| compound | space group | theory | E_f [eV atom⁻¹] |
|---|---|---|---|
| Na2Cd3O4 | Cm | HSE | -1.08 |